ZrPtCu4 (F-43m) was studied in r2SCAN, where its interband contribution to ε2 at 3 eV equals 18 and its interband contribution to ε2 at 5 eV equals 9.5.
Within r²SCAN+rVV10, La4PtPTe2 (P2/m) is found to have an interband contribution to ε2 at 0.5 eV of 32, an interband contribution to ε2 at 0.75 eV of 15, an interband contribution to ε2 at 1 eV of 8.8, an interband contribution to ε2 at 1.25 eV of 6.1, an interband contribution to ε2 at 1.5 eV of 4.3 and an interband contribution to ε2 at 2 eV of 3.9.
Within r2SCAN, Sc5As4P (I4/m) is found to have an interband contribution to ε2 at 3 eV of 12 and an interband contribution to ε2 at 5 eV of 8.5.
Within r2SCAN, LuPt2Si2 (I4/mmm) is found to have an interband contribution to ε2 at 3 eV of 10 and an interband contribution to ε2 at 5 eV of 7.9.
Within r2SCAN, BaMg2Zn (Cmcm) is found to have an interband contribution to ε2 at 0.5 eV of 78, an interband contribution to ε2 at 0.75 eV of 38, an interband contribution to ε2 at 1 eV of 30, an interband contribution to ε2 at 1.25 eV of 22, an interband contribution to ε2 at 1.5 eV of 20 and an interband contribution to ε2 at 2 eV of 18.
Within r2SCAN, YNiIn (Pnma) is found to have an interband contribution to ε2 at 3 eV of 11 and an interband contribution to ε2 at 5 eV of 6.0.
Within r2SCAN, fluorite-type LaH2 is found to have an interband contribution to ε2 at 3 eV of 2.4 and an interband contribution to ε2 at 5 eV of 5.0.
La2Cu2Sn3 (Cmcm) was studied in r2SCAN, where its interband contribution to ε2 at 0.5 eV equals 44, its interband contribution to ε2 at 0.75 eV equals 28, its interband contribution to ε2 at 1 eV equals 21, its interband contribution to ε2 at 1.25 eV equals 24, its interband contribution to ε2 at 1.5 eV equals 24 and its interband contribution to ε2 at 2 eV equals 22.